[DFT (r2SCAN)] Np2O4F [No. 166]: magnetization = 0.62 T, spin polarization at E_F = 100 %
[DFT (r2SCAN)] PtYb2 [No. 62]: worst-axis resistivity scaling figure of merit ρ_0 × λ = 42.7 ×10⁻¹⁶ Ω m²
[DFT (r2SCAN)] NiPt [P2]: worst-axis resistivity scaling figure of merit ρ_0 × λ = 11.9 ×10⁻¹⁶ Ω m², current spin polarisation P = 23 %
[r2SCAN+rVV10] SbCl3F6 [No. 64]: calculated minimum direct energy gap = 2.27 eV, bandgap calculated with spin–orbit coupling (SOC) = 2.27 eV
[hybrid DFT (HSE06)] Ni3MgLi4O8 [No. 13]: size of the largest magnetic moment inside any nickel atomic sphere = 0.89 μ_B, size of the largest magnetic moment inside any oxygen atomic sphere = 0.17 μ_B
[r2SCAN+rVV10] Rb4Cd3SnBr12 [Im-3m]: V_zz at the Rb nucleus = 0.58 ×10²¹ V/m², Rb-site field-gradient asymmetry parameter = 0.00, Rb quadrupolar coupling magnitude = 1.86 MHz, highest NQR transition frequency for Rb = 0.930 MHz, V_zz at the Cd nucleus = -2.53 ×10²¹ V/m², Cd-site field-gradient asymmetry parameter = 0.00
[r2SCAN+SOC] AuMnTe4 [No. 10]: magnetocrystalline anisotropy coefficient = 3.44 MJ/m³, magnetic anisotropy energy (MAE) = 3.6 meV per magnetic atom, anisotropy field = 31 T, dimensionless magnetic hardness (κ) = 7.37, BH_max limit = 16 kJ/m³, spin contribution to the magnetization = 0.28 T
[DFT (r2SCAN)] CdZnSe4C4N4 [No. 82]: ΔH_f = 0.11 eV per atom
[DFT (r2SCAN)] IrCoHf [No. 74]: unscreened Drude plasma frequency ħω_p = 3.20 eV, lowest bare plasma energy over all polarisations = 2.74 eV, lowest plasmon frequency = 16.38 eV, solar absorptance α_s (opaque) = 39 %, VLT (10 nm film) = 14 %, bandwidth of hyperbolic dispersion = 0.00 eV
[r2SCAN+U+rVV10] KCo2PdBr8 [P-1]: magnetization = 0.17 T
[DFT (r2SCAN)] ZnCdS2 [No. 156]: shortest Zn–S distance = 2.33 Å, shortest Cd–S distance = 2.50 Å
[r2SCAN+rVV10] Cs3Ag2PdCl9 [P-3m1]: reflectivity for light of wavelength 450 nm = 10 %, reflectivity for light of wavelength 550 nm = 27 %, reflectivity for light of wavelength 633 nm = 36 %, reflectivity for light of wavelength 650 nm = 37 %